Computed values

Compound & Space group & Method & Cell volume per atom [Å3/atom] \\
\hline
AgCdBi & C2/m & N12 & 24.7 \\